Calculated properties

| Crystal | Space group | System | Theory | Result | experiment |
|---|---|---|---|---|---|
| fcc Cu | - | - | DFT (PBE) | N(E) within ~0.2 eV of EF 0.304 states/eV per atom; Fermi-surface average of vF 10.91 10⁵ m/s; isotropic shear modulus μ (Hill approximation) 50.55 GPa; E_Hill 135.3 GPa; second-order elastic constant C11 174.4 GPa; second-order elastic constant C12 122.0 GPa | shear modulus = 46.4 GPa (fcc), Young's modulus = 117 GPa (bulk material), C11 = 168.4 GPa (fcc), C12 = 121 GPa (single crystal, 300 K) |
| intermetallic Ta2NbRu3 | P4/mmm, no. 123 | - | BLYP | N(E) within ~0.2 eV of EF 0.827 states/eV per atom | - |
| intermetallic TiMn2 | P63/mmc, no. 194 | (0001) biaxial strain, ε = -2.4% | DFT (PBEsol) | N(E) within ~0.4 eV of EF 1.283 states/eV per atom; largest atomic spin magnetic moment 0.002 μB | - |
| hafnium zirconium niobium nitride HfZr2Nb2N5 | I4mm, no. 107 | - | MS2 | calculated band-gap energy 0.00 eV | - |